{"compound": "WMo11", "space_group": "Immm", "method": "optB88-vdW", "density of states within about 0.4 eV of the Fermi level [states/eV per atom]": 0.675}
{"compound": "Fe6GeSi", "space_group": "P4/mmm", "method": "DFT-r2SCAN", "density of states within about 0.4 eV of the Fermi level [states/eV per atom]": 0.471, "spin polarisation near the Fermi level [%]": -6.69, "largest spin moment on one atom [μB]": 2.717}
{"compound": "Rh4Ni", "space_group": "I4/mmm", "system": "neutral Ni vacancy defect (v_Ni), periodic cell with 25 atoms", "method": "DFT-HSE06", "density of states within about 0.4 eV of the Fermi level [states/eV per atom]": 0.923}
{"compound": "ScFe2Pt9", "space_group": "P4/mmm", "system": "substitutional Co on the Pt site (Co_Pt) (site 4 of 4), with 11.1% cobalt", "method": "HSE12", "remark": "not the ground state", "density of states within about 0.4 eV of the Fermi level [states/eV per atom]": 0.230, "spin polarisation near the Fermi level [%]": -17.00, "net spin moment of the cell [μB]": 12.73, "largest spin moment on one atom [μB]": 3.952}
{"compound": "Pt6CuAgZn", "space_group": "Fmm2", "method": "r²SCAN+SOC", "density of states within about 0.4 eV of the Fermi level [states/eV per atom]": 0.762}
{"compound": "Ga3N2As", "space_group": "P3m1", "system": "neutral As vacancy defect (v_As) (site 1 of 2), periodic cell with 36 atoms", "method": "GAM", "density of states within about 0.4 eV of the Fermi level [states/eV per atom]": 0.067}
{"compound": "CaIrSn3", "space_group": "I4mm", "system": "neutral Sn interstitial (Sn_i), periodic cell with 25 atoms", "method": "DFT-HSE06", "density of states within about 0.4 eV of the Fermi level [states/eV per atom]": 0.297}
{"compound": "W3GeSi5", "space_group": "Fmm2", "system": "substitutional As on the Si site (As_Si) (next to 1 Ge, 4 Si and 5 W), 1 out of 15", "method": "DFT-r2SCAN", "density of states within about 0.4 eV of the Fermi level [states/eV per atom]": 0.151}
{"compound": "MgPt2Ga", "space_group": "P4/mmm", "method": "DFT-PBEsol", "density of states within about 0.4 eV of the Fermi level [states/eV per atom]": 0.245}
{"compound": "ZrTiNbN3", "space_group": "C2/c", "system": "neutral Zr-on-Nb antisite defect (Zr_Nb), periodic cell with 36 atoms", "method": "vdW-DF", "density of states within about 0.4 eV of the Fermi level [states/eV per atom]": 0.417}
{"compound": "NiAuTe4", "space_group": "P2/m", "method": "DFT-r2SCAN", "density of states within about 0.4 eV of the Fermi level [states/eV per atom]": 0.504}
{"compound": "Sr2Cu3ZnSn4", "space_group": "C222", "method": "r²SCAN+SOC", "density of states within about 0.4 eV of the Fermi level [states/eV per atom]": 0.333}
{"compound": "Ti3AlC2 MAX phase", "system": "substitutional Li on the Al site (Li_Al), 1 out of 8", "method": "r²SCAN+rVV10", "density of states within about 0.4 eV of the Fermi level [states/eV per atom]": 0.360}
{"compound": "Sc4SiSe3", "space_group": "I4/mmm", "system": "neutral Si vacancy defect (v_Si), periodic cell with 32 atoms", "method": "DFT-r2SCAN", "density of states within about 0.4 eV of the Fermi level [states/eV per atom]": 0.488}
{"compound": "B2 PdCu", "space_group": "Pm-3m", "system": "Si substituting for Pd, 1 in 16", "method": "DFT-r2SCAN", "density of states within about 0.4 eV of the Fermi level [states/eV per atom]": 0.500}
{"compound": "CaAg6In6", "space_group": "C2/m", "system": "neutral In vacancy defect (v_In) (site 2 of 3), periodic cell with 26 atoms", "method": "r²SCAN+SOC", "density of states within about 0.4 eV of the Fermi level [states/eV per atom]": 0.344}